hexagonal AuCaAs (No. 189)
functional: HSE06
remark: doubtful: it includes the strain energy of another functional's geometry
relative energy vs. the P-6m2 polymorph: 12.47 meV atom⁻¹

Hf3TiP4 (P2/c)
functional: BEEF-vdW
remark: doubtful: it includes the strain energy of another functional's geometry
relative energy vs. the P-6m2 polymorph: 75.90 meV atom⁻¹